DFT results

With DFT-r2SCAN, we obtain for orthorhombic barium tellurate in Pbcn a distance to the next valence band of 0.00 eV. Calculations on SrAg2O2 in I41/amd with DFT-r2SCAN yield a distance to the next valence band of 0.00 eV. Calculations on monoclinic YInTe2 in C2/m with r2SCAN+rVV10 yield a distance to the next valence band of 0.57 eV. With DFT-r2SCAN, we obtain for rhombohedral rhodium(III) sulfate in R-3 a distance to the next valence band of 0.01 eV. With r2SCAN+rVV10, we obtain for KYHgS3 in Cmcm a distance to the next valence band of 0.00 eV. With r2SCAN+rVV10, we obtain for triclinic TlRe3S4Cl2 in P-1 a distance to the next valence band of 0.00 eV. With DFT-r2SCAN, we obtain for Sr7ZrN6 in Pbcn a distance to the next valence band of 0.00 eV. Calculations on monoclinic InB5O8(OH)2 in C2 with DFT-r2SCAN yield a distance to the next valence band of 0.07 eV. Calculations on xenotime-type holmium orthoarsenate with DFT-r2SCAN yield a distance to the next valence band of 0.02 eV. Calculations on orthorhombic CH5FO4PSc in P212121 with r2SCAN+rVV10 yield a distance to the next valence band of 0.00 eV. Calculations on Li2PbThTe4 in P2/m with r2SCAN+rVV10 yield a distance to the next valence band of 0.32 eV. Calculations on monoclinic Li3Mg2TaO6 in C2/m with DFT-r2SCAN yield a distance to the next valence band of 0.02 eV. With DFT-r2SCAN, we obtain for rhombohedral TmCu3S3 in R-3 a distance to the next valence band of 0.00 eV. Calculations on kyanite-type Al2GeO5 with DFT-r2SCAN yield a distance to the next valence band of 0.07 eV. Calculations on Pb4Zr3TiO12 in P1 with DFT-r2SCAN yield a distance to the next valence band of 0.43 eV. With r2SCAN+rVV10, we obtain for monoclinic Rb3Dy2TmTe6 in C2/m a distance to the next valence band of 0.00 eV. Calculations on tetragonal Ti2Ni2AlSb in I-42d with DFT-r2SCAN yield a distance to the next valence band of 0.00 eV. With DFT-r2SCAN, we obtain for monoclinic sodium silicide in C2/c a distance to the next valence band of 0.05 eV. Calculations on monoclinic Zr5Ti7O24 in P2 with DFT-r2SCAN yield a distance to the next valence band of 0.00 eV. Calculations on tetragonal Nb4Ni5Sn5 in I-4 with DFT-r2SCAN yield a distance to the next valence band of 0.10 eV. With r2SCAN+rVV10, we obtain for orthorhombic BaPb2Se3 in Immm a distance to the next valence band of 0.36 eV. Calculations on monoclinic RbLiZn3O4 in Cm with DFT-r2SCAN yield a distance to the next valence band of 0.00 eV. With DFT-r2SCAN, we obtain for monoclinic Cs2Ca2Si3O9 in Pc a distance to the next valence band of 0.00 eV. With r2SCAN+rVV10, we obtain for triclinic C12H18O4 in P-1 a distance to the next valence band of 0.00 eV.